Simulation summary

ordered Hf0.5Ti0.5VGe in I4mm; PET-OMat-S (machine-learned potential); mean atomic volume: 16.0 Å3/atom
Au-Pd-Sn compound AuPd2Sn in P3m1, in the AuAg2Sn lattice; DFT (PBEsol); density of states within about 0.2 eV of the Fermi energy: 0.669 states/eV per atom; mean magnitude of the group velocity on the Fermi surface: 4.303 10⁵ m/s; directionally averaged bare plasma frequency: 5.199 eV; unscreened plasma energy in the basal plane: 5.414 eV; intraband plasma energy for polarisation parallel to the c axis: 4.740 eV; bulk resistivity × MFP, directional mean: 11.51 10⁻¹⁶ Ω m²
Ba-Ir compound BaIr in R-3m, external pressure of 2 GPa; r2SCAN+D3(BJ); density of states within about 0.2 eV of the Fermi energy: 0.673 states/eV per atom; mean magnitude of the group velocity on the Fermi surface: 3.133 10⁵ m/s; highest spin magnetic moment among all atomic sites: 0.540 Bohr magnetons
Ag2CdGeSe3Te in Cm, (010) biaxial strain, ε = -0.8%; r2SCAN meta-GGA (remark: without LO-TO splitting); maximum zone-center phonon frequency (no LO-TO splitting): 263 cm-1
SnCdZnO3 in P-3m1; HISS; mean atomic volume: 12.7 Å3/atom
Si4C3Ge in I-42m, uniaxially strained by +1% along [110], zero transverse strain; PET-OMat-S (machine-learned potential); energy difference ΔE with respect to the unstrained lattice: 1.261 meV per atom; σ_uniaxial (tensile > 0): 3.200 GPa
gallium nitride (GaN) in P42/mnm; DFT-LDA (remark: doubtful: it includes the strain energy of another functional's geometry); relative energy vs. the wurtzite polymorph: 62.46 meV per atom
BaAu4Sb in F-43m; DFT (PBEsol); calculated Eg: 0.00 eV
sodium beryllium phosphide (NaBeP) in P4/nmm; DFT (PBEsol); ε(0): 12.7
Sn4SiS4Se6 in P3m1; r2SCAN+D3(BJ) (remark: doubtful: two programs disagree under rVV10); directionally averaged hole effective mass (harmonic mean): 0.585 mₑ
calcium cadmium zinc selenide (CaCdZn2Se4) in Pmm2; PET-OMat-S (machine-learned potential); ΔHf: -0.92 eV per atom
barium yttrium zirconium oxide (Ba2YZrO6) in C2/m, (001) biaxial strain, ε = -1.2%; r2SCAN meta-GGA; mean atomic volume: 15.7 Å3/atom
ordered CuGa0.5In1.5 in P-4m2; HSE06 hybrid DFT; lowest optical-branch frequency at the BZ center (negative for an imaginary mode): 63.64 cm-1
Rb3AuI2 in I4/mmm; DFT (PBEsol); ΔHf: -1.10 eV per atom
V-Au compound VAu4 in I4/mmm, (001) biaxial strain, ε = +1.5%; DFT (PBEsol); lowest optical-branch frequency at the BZ center (negative for an imaginary mode): 52.13 cm-1
Ir-Cd-Al compound Ir2CdAl in P4/mmm; rev-vdW-DF2; mean atomic volume: 15.3 Å3/atom